Crystal	Symmetry	Case	Functional	Remark	top zone-centre optical mode [cm⁻¹]
ordered MgSe0.5Te0.5	I-42d, No. 122	external pressure of 6 GPa	r2SCAN	without LO-TO splitting	346